First-principles data

Formula & Symmetry & Functional & Result \\
\hline
monoclinic BiRh$_{2}$Sb & P2$_{1}$/c & r2SCAN & minimum rhodium–antimony bond distance d$_{min}$ 2.66 Å; minimum rhodium–bismuth bond distance d$_{min}$ 2.75 Å \\
tetragonal PdRuY$_{2}$ & P4/mmm & r2SCAN & Y 4d PDOS at E$_{F}$ (states/eV/Y atom) 0.27; Ru 4d PDOS at E$_{F}$ (states/eV/Ru atom) 0.34; Pd 4d PDOS at E$_{F}$ (states/eV/Pd atom) 0.15 \\
tetragonal Cs$_{2}$RbTaTe$_{4}$ & I$\bar{4}$2m & r2SCAN+rVV10 & splitting of the top two valence bands 0.00 eV \\
hexagonal C$_{2}$Hf$_{4}$SSn & P$\bar{6}$m2 & r2SCAN & real part of the dielectric constant at a wavelength of 633 nm -2.3; ε$_{2}$ at 633 nm 16 \\
Mg2PdSn2 & C2/m & r2SCAN & average interband contribution to Im(ε) in the 800–2500 nm range 31 \\
rhombohedral Mo$_{3}$V$_{2}$ & R$\bar{3}$m & r2SCAN & elastic stiffness constant C$_{11}$ 360 GPa; elastic stiffness constant C$_{12}$ 170 GPa; elastic stiffness constant C$_{13}$ 202 GPa; elastic stiffness constant C$_{33}$ 318 GPa; elastic stiffness constant C$_{44}$ 117 GPa; elastic stiffness constant C$_{14}$ 31.3 GPa \\
cubic AlAuHf & F$\bar{4}$3m & r2SCAN & m*$_{DOS}$ (electrons) 1.1 m₀; effective DOS N$_{c}$ (T = 300 K) 2.7e+19 cm⁻³; splitting between the lowest and second-lowest conduction bands 1.04 eV; effective mass (holes) 1.2 m₀; DOS effective mass m*$_{DOS}$ (holes) 6.4 m₀; effective density of states at the valence band edge at 300 K 4.1e+20 cm⁻³ \\
cubic Ga$_{5}$O$_{8}$Zn & F$\bar{4}$3m & r2SCAN & n(Zn 3d) per atom summed over filled states 9.9; occupied Zn 3d band center relative to the Fermi level -8.65 eV; n(Ga 4s) per atom summed over filled states 0.6; occupied Ga 4s band center relative to the Fermi level -9.61 eV; n(Ga 4p) per atom summed over filled states 0.8; occupied Ga 4p band center relative to the Fermi level -8.09 eV \\
hexagonal Nd$_{3}$Sb$_{5}$Ti & P6$_{3}$/mcm & r2SCAN+rVV10 & CIELAB lightness L* 76; CIE a* 4; CIE 1976 b* coordinate 1; chroma (C*$_{ab}$) 5 \\
rhombohedral HfK$_{3}$La$_{3}$Se$_{8}$ & R$\bar{3}$m & r2SCAN+rVV10 shifted to the HSE06 gap & ordinary refractive index at 589 nm 2.59; index of refraction along c at a wavelength of 589 nm 2.31 \\
monoclinic C$_{6}$F$_{4}$I$_{2}$ & P2$_{1}$/c & r2SCAN+rVV10 & minimum carbon–fluorine bond distance d$_{min}$ 1.33 Å; NN C–C separation 1.39 Å; minimum carbon–iodine bond distance d$_{min}$ 2.07 Å \\
orthorhombic Cu$_{2}$MoO$_{4}$ & Fddd & r2SCAN & hydrostatic bulk modulus 56.3 GPa \\